Co2AgAl3 (P4/mmm), (110) surface, 4.0 Å film
functional: MS-PBEl
remark: doubtful
electron work function: 4.52 eV

NiAu4Ag (P4/mmm)
functional: DFT (r2SCAN)
lattice constant a: 2.900 Å
lattice constant c: 11.64 Å
density ρ: 16.20 g cm⁻³
mean nearest-neighbor separation: 2.768 Å
mean nearest-neighbour (NN) distance of gold for a coordination number of 12: 2.869 Å

CoRhP(100) surface (P4/nmm, tetragonal), 19.2 Å slab
functional: r2SCAN+rVV10
DOS near EF (about ±0.2 eV): 0.804 states/eV per atom

In3CuAu12 (Amm2, orthorhombic), neutral gold monovacancy (site 1 of 7), 32-atom supercell, referenced to the pure elements
functional: DFT (PBEsol)
energy of formation: 0.62 eV

L12 Pt3Cr, germanium replacing platinum, 16.7% Ge doping
functional: HSEsol
remark: doubtful: the cells may be in different spin or electronic states, so their differences needn't come from the stated change
DOS near EF (about ±0.4 eV): 0.418 states/eV per atom
spin polarization near EF: 19.57 %
M_tot per cell: 7.946 μ_B
largest atomic spin magnetic moment: 3.592 μ_B

YZn2Ga2 (P4/nmm), neutral Ga-on-Zn antisite (4-fold site), 30-atom cell, from the pure elements
functional: vdW-DF2
remark: doubtful: it includes the strain energy of another functional's geometry
energy of formation: 0.49 eV

CuPtFe(110) surface (Imm2, orthorhombic), 8.6 Å slab
functional: hybrid DFT (HSE06)
magnetization M: 1.24 μB/atom

Ga2SrB2O7 (R32, rhombohedral), germanium replacing gallium, 25% Ge doping
functional: DFT (r2SCAN)
lattice constant a: 4.937 Å
lattice constant c: 25.38 Å
average of the 4 shortest interatomic distances from the doping site: 1.887 Å
volume change per atom: 1.663 %

VTi2HfO8 (Cm, monoclinic), neutral oxygen monovacancy (site 3 of 8), periodic cell with 36 atoms
functional: DFT (r2SCAN)
theoretical HOMO-LUMO energy gap ΔEHL: 0.265 eV

Zn3PtBa (I4mm, tetragonal), neutral zinc monovacancy (5-fold site), 25-atom supercell, referenced to the pure elements
functional: hybrid DFT (HSE06)
remark: doubtful: it includes the strain energy of another functional's geometry
energy of formation: 0.32 eV

CaGe2O5 (P-1, triclinic), rhenium replacing calcium, 1 out of 4
functional: DFT (PBEsol)
remark: doubtful: the moment doesn't fit the electron count, so bands are partly filled on this k-mesh
M_tot per cell: 3.37 μ_B
largest atomic spin magnetic moment: 1.857 μ_B

Pd4CaGe2(001) surface (P4_2/mnm, tetragonal), 9.6 Å slab
functional: DFT (r2SCAN)
electron work function: 4.05 eV